DFT results

| Formula | Symmetry | Method | Remark | E_mix (ref. Ni₂CuIn and Co₂CuIn, both P4/mmm) [meV atom⁻¹] |
|---|---|---|---|---|
| CoNi₃Cu₂In₂ | Fmmm | PBEsol | doubtful: the cell and its end members may not have kept one structure | 13.12 |
| CoNiCuIn | Pmmm | r2SCAN | doubtful: the cell and its end members may not have kept one structure | 12.64 |